First-principles data

According to r2SCAN, Mg2Pt3O8 (P63mc) (temperature: 300) has a highest principal lattice thermal conductivity (LTC) at 300 K from an r2SCAN phonon BTE calculation of 22.56 W/m-K, an average LTC at 300 K excluding isotope scattering, from r2SCAN Boltzmann transport calculations of 18.00 W/m-K, a proportion of heat-carrying phonon scattering due to four-phonon interactions in an r2SCAN BTE calculation at 300 K of 3 % and a phonon mean free path at 50% cumulative lattice thermal conductivity at 300 K (BTE, r2SCAN) of 94.5 nm.